Computed values

crystal	symmetry	case	theory	remark	result
TiNbPtAl3	Amm2	-	PBEsol	without LO-TO splitting	highest zone-center phonon frequency 366 cm-1
InSbS2	P4/mmm	-	r2SCAN+D3(BJ)	-	volume 22.7 Å³/atom
NaKPdC2	P3m1	-	HSE06	-	density 2.950 g/cm³; mean distance to the nearest neighbour 2.049 Å; lattice constant a 4.879 Å; lattice constant c 5.257 Å; mean distance from the Na site to its 12 nearest neighbours 3.276 Å
Ni$_3$Si	Pm$\bar{3}$m	shear strain of +4.5% between the [110] and [001] directions	MACE-MPA-0 (machine-learned potential)	without LO-TO splitting	highest zone-center phonon frequency 311 cm-1
BaSr$_2$AlO	P4/mmm	-	PBEsol	-	volume 28.1 Å³/atom
La2InGaO6	R-3	-	PBEsol	-	volume 12.8 Å³/atom
Sr$_2$NiAuN	P4/mmm	-	LDA	-	volume 19.5 Å³/atom
CaPdIn5	P4/mmm	-	PBEsol	-	phonon-limited resistivity at 300 K 13.1 μΩ cm
MnAgGa	P6$_3$/mmc	using the MnCuGa cell parameters	HSE06	-	density of states within about 0.2 eV of the Fermi level 0.291 states/eV per atom; spin polarisation near the Fermi level -25.65 %; largest spin moment on one atom 4.249 μB
TiAl$_2$	Cmmm	under biaxial strain of -2% in the (100) plane	AM05	-	density of states within about 0.2 eV of the Fermi level 0.458 states/eV per atom; energy relative to the unstrained cell 9.610 meV/atom; mean in-plane stress, positive in tension -5.073 GPa
SrPt$_3$Zn$_2$	P6/mmm	-	HISS	-	calculated band gap 0.00 eV
GeBi$_2$Te$_4$	R$\bar{3}$m	uniaxial strain ∥ [1$\bar{1}$00]: -2.4%	rVV10	-	energy relative to the unstrained cell 3.163 meV/atom; uniaxial stress, positive in tension -1.232 GPa
Sr$_4$Au$_4$InAg$_3$	P1	-	PET-OMAD-S (machine-learned potential)	-	volume 24.5 Å³/atom
BaIn$_2$	P6$_3$/mmc	-	TM	-	volume 31.4 Å³/atom
SbNS2Cl6	Immm	-	PBEsol+D3	-	calculated smallest direct gap 0.767 eV
Zr$_2$AuCu	P4/mmm	-	HSE06	doubtful: it includes the strain energy of another functional's geometry	formation energy -0.25 eV/atom
IrO$_2$	P4$_2$/mnm	uniaxial strain ∥ [100]: -1%	PBEsol	-	density of states within about 0.2 eV of the Fermi level 0.474 states/eV per atom; Drude plasma energy (mean over directions) 3.953 eV; resistivity times mean free path, ρλ (mean over directions) 11.84 10⁻¹⁶ Ω m²; energy relative to the unstrained cell 0.308 meV/atom; uniaxial stress, positive in tension -0.952 GPa
CsSnCl3	I4/mcm	-	LDA	-	mean electron effective mass 0.13 m_e
SrZnOTe	P63mc	-	SCAN	-	volume 23.3 Å³/atom
Fe$_2$CoGe	P4/mmm	under biaxial strain of -1% in the (100) plane	r2SCAN	without LO-TO splitting	highest zone-center phonon frequency 283 cm-1
Ti$_4$InO$_2$S	P$\bar{6}$m2	-	SevenNet-l3i5 (machine-learned potential)	-	lowest optical phonon at the zone centre (negative if imaginary) 60.00 cm⁻¹
Ba2Cu2HfSe3S2	C2/m	-	WC	doubtful: it includes the strain energy of another functional's geometry	formation energy -1.44 eV/atom
Sr$_5$AsP$_7$	Cm	-	PBEsol	-	volume 25.4 Å³/atom
Hf$_2$S$_4$BrCl$_3$	P1	-	rVV10	-	hole mass (harmonic mean over directions) 1.877 m_e; shear modulus (Hill average) 14.29 GPa; Young's modulus (Hill average) 36.51 GPa; highest zone-centre vibration of the computed cell 513.7 cm⁻¹; energy of mixing from HfS2Br2 and HfS2Cl2 in the P-1 structure 1.834 meV/atom; Poisson's ratio (Hill average) 0.277